| Compound | Space group | System | Method | Result | experiment |
|---|---|---|---|---|---|
| orthorhombic PbSrI₄ | Pmc2₁, #26 | - | r2SCAN+rVV10 | D_calc 5.85 g/cc; energy relative to competing phases 35 meV atom⁻¹; cohesive energy E_c 3.11 eV per atom | - |
| cubic ScKCs₂F₆ | Fm3̄m, #225 | - | DFT (r2SCAN) | D_calc 3.99 g/cc; energy relative to competing phases -42 meV atom⁻¹; cohesive energy E_c 4.75 eV per atom | - |
| Zr5Rh3H | P63/mcm | - | DFT (r2SCAN) | D_calc 8.22 g/cc; energy relative to competing phases 55 meV atom⁻¹; cohesive energy E_c 5.87 eV per atom; DOS(E_F) 0.72 per eV per atom | - |
| NaAg6Te4 | I4/mmm | - | r2SCAN+rVV10 | D_calc 7.04 g/cc; energy relative to competing phases 55 meV atom⁻¹; cohesive energy E_c 2.92 eV per atom; DOS(E_F) 0.26 per eV per atom | - |
| tetragonal Pt₂RhTi | P4/mmm, #123 | - | DFT (r2SCAN) | D_calc 15.36 g/cc; energy relative to competing phases -8 meV atom⁻¹; cohesive energy E_c 6.27 eV per atom; DOS(E_F) 0.65 per eV per atom | - |
| chloromagnesite (magnesium chloride) | - | - | optB86b-vdW | D_calc 2.36 g/cc; energy relative to competing phases -985 meV atom⁻¹ | density 2320 kg/m³ (hexagonal, 298 K) |
| orthorhombic ZrO₂ (zirconia) | Pbcn, #60 | - | DFT (r2SCAN) | D_calc 5.48 g/cc; energy relative to competing phases 41 meV atom⁻¹; cohesive energy E_c 7.49 eV per atom | ZrO2 (baddeleyite, P21/c): density 5.69 g/cm³ (specific gravity of pigment); ZrO2 (phase not stated): cohesive energy 7.6 eV per atom |
| trirutile-type magnesium tantalate | - | - | DFT (r2SCAN) | D_calc 7.81 g/cc; energy relative to competing phases 6 meV atom⁻¹; cohesive energy E_c 6.99 eV per atom | - |
| cubic Al₃CuMgSb₄ | P4̄3m, #215 | - | r2SCAN+rVV10 | D_calc 4.45 g/cc; energy relative to competing phases 132 meV atom⁻¹; cohesive energy E_c 3.29 eV per atom | - |
| Ba2PbO3 | P2 | - | r2SCAN+rVV10 | D_calc 7.29 g/cc; energy relative to competing phases 22 meV atom⁻¹; cohesive energy E_c 5.03 eV per atom | - |
| rhombohedral Bi₂SI | R3̄m, #166 | - | r2SCAN+rVV10 | D_calc 7.01 g/cc; energy relative to competing phases 57 meV atom⁻¹; cohesive energy E_c 2.70 eV per atom; DOS(E_F) 0.04 per eV per atom | - |
| tetragonal HgLi₂Br₄ | I4̄2m, #121 | - | DFT (PBEsol) | D_calc 4.46 g/cc | - |
| monoclinic TaHg₄Cl₆ | C2/m, #12 | spin-paired calculation | r2SCAN+rVV10 | D_calc 6.87 g/cc; cohesive energy E_c 2.80 eV per atom; DOS(E_F) 0.065 per eV per atom | - |
| orthorhombic AlY₂Si₂ | Immm, #71 | - | DFT (r2SCAN) | D_calc 4.26 g/cc; energy relative to competing phases -6 meV atom⁻¹; cohesive energy E_c 5.01 eV per atom; DOS(E_F) 0.46 per eV per atom | - |
| cubic CoGe₂ (cobalt digermanide) | Fm3̄m, #225 | - | DFT (r2SCAN) | D_calc 7.72 g/cc; energy relative to competing phases 62 meV atom⁻¹; cohesive energy E_c 4.17 eV per atom; DOS(E_F) 0.42 per eV per atom | CoGe2 (face-centered orthorhombic): density 7.5 g/cm³ |
| monoclinic CuLaTeS | P2₁/c, #14 | - | DFT (r2SCAN) | D_calc 6.33 g/cc; energy relative to competing phases -10 meV atom⁻¹; cohesive energy E_c 4.77 eV per atom | - |